First-principles data

When hexagonal TaGe2(10-10) grown on tetragonal CdSnAs2(110) is calculated with r²SCAN+rVV10, the minimum interfacial distance is 2.44 Å and the interfacial dipole energy is -0.635 eV.